DFT results

1. ZrAu2 (No. 139): optB88-vdW magnetization M 0.00 μ_B/atom